Computed values

At the HSE level, Re replacing Si (Re<sub>Si</sub>) in 4H-carborundum (4H polytype, charge 0, spin 1/2, on the hexagonal site of Si, about Cs symmetry, nucleus: Si with 4 C at 1.86 to 1.89 Å, 3.11 Å from the atom with the most spin) (remark: a mean over unlike nuclei or directions; the isotropic part lacks core polarization) shows an isotropic ²⁹Si hyperfine parameter A<sub>iso</sub> of -21.6 MHz and a b(²⁹Si) (A∥ = a + 2b) of -3.12 MHz.